Simulation summary

aqueous cleavage of the Si-Ge bond of Si(OH)2-Ge on an edge of a ten-atom cage cut from silicon and capped with H, as on a (100) face, with Si elsewhere (a cluster model of SiGe) by OH⁻, 3 extra explicit H2O, [etchant] = 1 M, associative pathway
functional: ωB97M-V/C-PCM//B3LYP-D4
remark: this method missed its lab check
Gibbs energy change ΔG for forming the prereaction complex from the separated reactants at 25 °C: -27.6 kJ/mol
ΔG_TS1 relative to the sum of the isolated reactants (Si–O bond making, T = 25 °C): 26.0 kJ/mol
Gibbs energy change from the separated reactants to the first intermediate (adduct) at 25 °C: -16.1 kJ/mol
Gibbs free energy of the second intermediate (bond cleaved, new group on the central atom) relative to the separated reactants at 25 °C: -63.5 kJ/mol
ΔG‡ for H transfer via TS3 measured from the separated reactants at 25 °C: -34.5 kJ/mol
ΔG(separated reactants → product complex) at 25 °C: -90.4 kJ/mol

Zr-O bond breaking by F⁻(aq) in ZrO₂ modeled as a Zr(OH)₃-OZr(OH)₃ cluster, plus 2 explicit H2O, etchant conc. 1 M, route beginning with attachment of the incoming group to the metal
functional: PBE0-D3(BJ)/SMD//B3LYP-D4
remark: this method missed its lab check; includes the metal's uptake of water; the metal may hold too few waters; forms with a further bridge, which can be much lower, were left out
Gibbs energy change ΔG for forming the prereaction complex from the separated reactants at 25 °C: -28.1 kJ/mol
ΔG_TS1 relative to the sum of the isolated reactants (Zr–F bond making, T = 25 °C): -9.8 kJ/mol
Gibbs free energy at 25 °C of intermediate Int1 (after the metal binds a new ligand other than water, before bond cleavage) referenced to the infinitely separated reactants: -64.3 kJ/mol
G(TS2) − G(separated reactants) for H transfer at 25 °C: -22.1 kJ/mol
Gibbs free energy of the second intermediate (bond intact, new non-water ligand on the metal) relative to the separated reactants at 25 °C: -62.9 kJ/mol
Gibbs free energy of TS3 (Zr-O bond cleavage) relative to the separated reactants at 25 °C: -18.3 kJ/mol

the aqueous oxidation of the Ge-H bond of GeH2(SiH3)-H (a cluster model of SiGe) by peracetic acid with HF, 3 further explicit waters, etchant at 1 mol/L, its parts already together, one-step oxidation
functional: ωB97M-V/C-PCM//B3LYP-D4
remark: this method missed its lab check
Gibbs energy change ΔG for forming the prereaction complex from the separated reactants at 25 °C: 33.9 kJ/mol
ΔG(separated reactants → product complex) at 25 °C: -337.6 kJ/mol

aqueous cleavage of the Si-B bond of SiF3-BH3⁻ (a cluster model of boron-doped silicon) by F⁻, 3 extra explicit H2O, [etchant] = 1 M, associative pathway
functional: ωB97M-V/SMD//B3LYP-D4
remark: this method missed its lab check; continuum solvation is poor at so high a charge
Gibbs energy change ΔG for forming the prereaction complex from the separated reactants at 25 °C: 41.8 kJ/mol
ΔG_TS1 referenced to the separate reactants (Si–O bond making and H transfer, T = 25 °C): 97.1 kJ/mol
Gibbs energy change from the separated reactants to the first intermediate (adduct) at 25 °C: 88.6 kJ/mol
G(TS2) − G(separated reactants) for H transfer at 25 °C: 138.8 kJ/mol
ΔG of the second intermediate vs. separated reactants (adduct, 25 °C): 21.1 kJ/mol
Gibbs energy of the third transition state relative to the separated reactants (Si-F forms and Si-B breaks, 25 °C): 66.6 kJ/mol

B(OH)₂-OSi(OH)₃ + H₃PO₄ reaction in water (B–O cleavage, borosilicate glass cluster model), 1 extra explicit H2O, etchant concentration 1 mol/L, stepwise via adduct
functional: r²SCAN-D4/SMD//B3LYP-D4
remark: this method missed its lab check
Gibbs energy change ΔG for forming the prereaction complex from the separated reactants at 25 °C: -1.0 kJ/mol
ΔG_TS1 relative to the sum of the isolated reactants (B–O bond making, T = 25 °C): 34.4 kJ/mol
G_rel of the intermediate (adduct, 25 °C, separated reactants as reference): 29.7 kJ/mol
free energy of the second transition state (B–O bond breaking and hydrogen transfer) with respect to the isolated reactants at 25 °C: 39.6 kJ/mol
ΔG(separated reactants → product complex) at 25 °C: 13.5 kJ/mol

Ge-Si bond breaking by F⁻(aq) in SiGe modeled as a GeH₂F-SiH₃ cluster, 3 additional explicit water molecules, 1 M etchant, direct pathway without adduct formation
functional: DLPNO-CCSD(T)/CBS//B3LYP-D4 plus ωB97M-V/SMD solvation
remark: this method missed its lab check
Gibbs energy change ΔG for forming the prereaction complex from the separated reactants at 25 °C: 39.4 kJ/mol
Gibbs energy of the first transition state relative to the separated reactants (Ge-F forms, Ge-O forms and Ge-Si breaks, 25 °C): 159.5 kJ/mol
relative free energy of the post-cleavage intermediate carrying a new group on its center (25 °C, sum of isolated reactants set to zero): 152.5 kJ/mol
G(TS2) − G(separated reactants) for H transfer at 25 °C: 156.3 kJ/mol
ΔG(separated reactants → product complex) at 25 °C: 3.9 kJ/mol

aqueous cleavage of the Si-C bond of SiF3-CH2SiH3 (a cluster model of SiC or SiCO) by water (helped by ethylenediamine), 3 extra explicit H2O, [etchant] = 1 M, associative pathway
functional: ωB97M-V/C-PCM//B3LYP-D4
remark: this method missed its lab check
Gibbs energy change ΔG for forming the prereaction complex from the separated reactants at 25 °C: 33.9 kJ/mol
ΔG_TS1 referenced to the separate reactants (Si–O bond making and H transfer, T = 25 °C): 32.7 kJ/mol
Gibbs energy change from the separated reactants to the first intermediate (adduct) at 25 °C: -28.5 kJ/mol
Gibbs free energy ΔG at 25 °C of the second transition state, in which the Si–O bond forms and hydrogen is transferred, referenced to infinitely separated reactants: 15.9 kJ/mol
ΔG of the second intermediate vs. separated reactants (adduct, 25 °C): 7.8 kJ/mol
ΔG_TS3 (relative to separated reactants, Si-C breaking, H transfer, T = 25 °C): 109.5 kJ/mol

aqueous-phase oxidation of SiH(OH)₂-H at the Si-H bond by the HO₂⁻ anion, multistep oxidation in 1 M etchant with 3 extra explicit solvent waters
functional: ωB97M-V/SMD//B3LYP-D4
remark: this method missed its lab check
Gibbs energy change ΔG for forming the prereaction complex from the separated reactants at 25 °C: -11.3 kJ/mol
ΔG_TS1 relative to the sum of the isolated reactants (Si–O bond making, T = 25 °C): 21.0 kJ/mol
G_rel of the intermediate (adduct, 25 °C, separated reactants as reference): -1.0 kJ/mol
ΔG(separated reactants → product complex) at 25 °C: -452.0 kJ/mol